Formula  Space group  Case  Theory  Result
W5MoIr5Cu  Pm  neutral Ir-on-W antisite (site 3 of 5), 24-atom cell  optB86b-vdW  DOS within ~0.4 eV of EF 0.626 states/eV per atom
ScCoFeSi2  I-4m2  -  r2SCAN+rVV10  DOS within ~0.4 eV of EF 0.532 states/eV per atom
MnB  Cmcm  -  HSE06  DOS within ~0.4 eV of EF 0.265 states/eV per atom; spin polarisation of the electronic states near the Fermi level -23.13 %; highest spin magnetic moment among all atomic sites 3.197 μB
Al2PAs  C2/m  neutral As vacancy, 32-atom cell  r2SCAN+SOC  DOS within ~0.4 eV of EF 0.120 states/eV per atom
Mn₃SnGe₂ (manganese tin germanide)  P6/mmm, hexagonal  lead atom occupying a tin lattice site (PbSn), 1/6 substitution  vdW-DF2  DOS within ~0.4 eV of EF 0.655 states/eV per atom; spin polarisation of the electronic states near the Fermi level -8.38 %; cell spin magnetic moment 34.1 μB; highest spin magnetic moment among all atomic sites 2.026 μB
Mg₄Pt₅Al intermetallic  P4/mmm, tetragonal  gallium atom occupying an aluminum lattice site (GaAl), 1/4 substitution  PBEsol  DOS within ~0.4 eV of EF 0.246 states/eV per atom
Nb₂Mn₃Rh intermetallic  P6₃/mmc, hexagonal  ruthenium atom occupying a rhodium lattice site (RuRh), 1/6 substitution  PBEsol  DOS within ~0.4 eV of EF 1.131 states/eV per atom
Pd3Pt2NiGe3  Pm  Si substituting for Pt (4-fold site), 1 in 8  HSE06  DOS within ~0.4 eV of EF 0.196 states/eV per atom
Zr2Pd9Cu  P4/mmm  Y substituting for Zr, 1 in 4  HSE06  DOS within ~0.4 eV of EF 0.449 states/eV per atom
Ni₃Ti₃Ge₂Si  P-62m, hexagonal  -  optB86b-vdW  DOS within ~0.4 eV of EF 0.735 states/eV per atom
NiCu₂Zn₃ intermetallic  P4/mmm, tetragonal  -  PBEsol  DOS within ~0.4 eV of EF 0.338 states/eV per atom; GH 51.82 GPa; Young's modulus (Voigt–Reuss–Hill average) 139.0 GPa; elastic stiffness constant C11 221.7 GPa; elastic stiffness constant C12 82.12 GPa; elastic stiffness constant C13 134.4 GPa
Cs2IrClBr5  I4mm  neutral Cs vacancy, 36-atom cell  r2SCAN  DOS within ~0.4 eV of EF 0.575 states/eV per atom; spin polarisation of the electronic states near the Fermi level -53.14 %; cell spin magnetic moment 5 μB; highest spin magnetic moment among all atomic sites 0.704 μB
WIr₂Rh intermetallic  Amm2, orthorhombic  neutral tungsten vacancy (VW) (site 1 of 2), 32-site supercell  r2SCAN+SOC  DOS within ~0.4 eV of EF 0.582 states/eV per atom
AgGa₄Al₃ intermetallic  P-1, triclinic  neutral aluminum vacancy (VAl) (10-fold site), 32-site supercell  MS1  DOS within ~0.4 eV of EF 0.371 states/eV per atom
ordered Ag₂Te₀.₅S₂.₅  I4/m, tetragonal  -  WC  DOS within ~0.4 eV of EF 0.452 states/eV per atom
ScIrRh₆ intermetallic  Fm-3m, cubic  neutral iridium-on-rhodium antisite (IrRh), 32-site supercell  r2SCAN+SOC  DOS within ~0.4 eV of EF 0.862 states/eV per atom